Calculated properties

crystal, space group, theory, average DOS within approximately ±0.2 eV of the Fermi level [states/eV per atom], ⟨vF⟩ [10⁵ m/s]
trigonal InSn, "P3m1, #156", DFT-PBEsol, 0.489, 9.760